1. BaTcO4Cl (C2/m, monoclinic): r²SCAN mean Bader charge on barium atoms 1.69 e, mean Bader charge on technetium atoms 2.63 e, mean Bader charge on oxygen atoms -0.88 e, mean Bader charge on chlorine atoms -0.79 e